Computed values

Crystal  Space group  System  Theory  Substitution energy [eV]
stannite SnHgCu2Te4  -  Cl replacing Te, 1 in 16  DFT-r2SCAN  -0.3
Y<sub>2</sub>C<sub>3</sub>N<sub>6</sub>  No. 12  Ge-on-N substitution (site 3 of 3), substituted fraction x = 1/18  DFT-r2SCAN  5.9